Q: What does DD-RSH-CAM, as a correction to r²SCAN+rVV10 give for the (10-14) surface of magnesite (MgCO3) (R-3c)?
A: The ionization energy (IE) calculated with the DD-RSH-CAM hybrid functional is 10.38 eV and the EA (DD-RSH-CAM) is 0.25 eV.

Q: What does DFT-r2SCAN give for Ti₂GaGe₃(102) surface (Pmma, #51)?
A: The work function φ is 4.69 eV.

Q: What does the study of a defect in HSE06 (on r²SCAN's structures) give for a substitutional F impurity at the O site in LiLuO₂ (I4₁/amd, #141)?
A: The HSE06 defect acceptor level above the VBM is 5.14 eV.

Q: What does r²SCAN+rVV10 give for Pt₂Cu (C2/m, #12)?
A: The net magnetic moment μ is 0.00 μ_B/atom.

Q: What does DFT-r2SCAN give for Mg₁₇Hg₁₂(100) surface (I-43m, #217)?
A: The work function φ is 3.93 eV.

Q: What does HSE06 with spin-orbit coupling give for BeSiAs₂ (Pmc2₁, #26)?
A: The calculated bandgap energy is 1.13 eV.

Task: estimate the DFT-r2SCAN result for AgInSn2Se2S4 (I41/amd).
Answer: net magnetic moment μ 0.00 μ_B/atom

Task: estimate the the study of doping limits (r²SCAN+rVV10, against HSE06's band edges) result for SnGeSe₂ (Pmc2₁, #26).
Answer: p-type Fermi-level pinning energy above the valence-band maximum -0.16 eV and n-type doping limit below the CBM 0.35 eV

Q: What does r²SCAN+U+rVV10 give for Li₄Cr₅F₃₀ (P-1, #2)?
A: The volume per atom is 11.3 A^3/atom.

Task: estimate the DFT-r2SCAN result for UTe₁₅O₄₈(11-20) surface (R-3, #148) (remark: may be polar).
Answer: surface energy 1.37 J/m2

Q: What does DFT-r2SCAN give for lanthanum oxytelluride (I4/mmm, #139) (remark: without LO-TO splitting)?
A: The top zone-centre optical mode is 416 cm-1.

Q: What does r²SCAN+rVV10 give for the (101) surface of OsGe2 (Cmce)?
A: The surface energy is 1.39 J/m2.